First-principles data

At the DFT-PBEsol level, C5 Ti1 W4 (space group P63/mmc, hexagonal) (compare: mixture) shows a V0 (PBEsol) of 10.14 Å³ per atom and a formation energy calculated with the PBEsol functional of -0.391 eV per atom.
According to r2SCAN+U, Cu2 O3 Sr1 (space group Cmmm, orthorhombic) has a volume per atom of 13.2 Å³ per atom.
At the r2SCAN+U level, NaBa8Cu3(AsO4)7(SO4) (space group Pm) (remark: the magnetic order is undecided) shows a largest site-resolved magnetic moment of 0.71 Bohr magnetons, a μ0M of 0.01 T and an E(lowest non-FM order) − E(FM) of -6 meV per magnetic atom.
At the DFT-HSE06 level, In2 Rb1 Se6 Y3 (space group P-1, triclinic) shows a calculated Eg^dir of 2.14 eV.
According to DFT-HSE06, K7LiSi8 (space group Pa-3) has a calculated band gap of 2.34 eV.
According to DFT-r2SCAN, Cs2 O12 Pb1 W3 (space group P213, cubic) has an E_f(V_O) at the surface of -0.62 eV.
At the DFT-r2SCAN level, Al1 C3 Re2 Ti2 (space group P63/mmc, hexagonal) shows a density ρ of 9.73 g/cc, an energy above the convex hull of competing phases of 87 meV per atom, a crystal binding energy relative to isolated atoms of 6.88 eV per atom and a D(EF) of 0.39 per eV per atom.
According to DFT-r2SCAN, La8Pd9Se12 (space group I-42d) has a net spin moment of 0.00 μ_B/atom.